Calculated properties

Within r2SCAN+rVV10, cubic Rb2NaBiF6 [Fm-3m] is found to have a bulk modulus of 43 GPa. LiCoGa2 [Fm-3m] was studied in r2SCAN meta-GGA, where its bulk modulus equals 118 GPa. corundum-type chromic oxide was studied in r2SCAN+rVV10, where its bulk modulus equals 240 GPa. In experiments on it, the bulk modulus is 224 GPa (corundum). Within r2SCAN meta-GGA, YRh2H6 [C2/m] is found to have a bulk modulus of 121 GPa. hexagonal V3Mn3BeSi2 [P-62m] was studied in r2SCAN meta-GGA, where its bulk modulus equals 118 GPa. tetragonal Gd3Mg [I4/mmm] was studied in r2SCAN meta-GGA, where its bulk modulus equals 36 GPa. rhombohedral Ti3Sn2O8 [R-3m] was studied in r2SCAN+rVV10, where its bulk modulus equals 45 GPa. Within DFT (PBE), cubic Pd3O4 [Pm-3n] is found to have a bulk modulus of 167 GPa.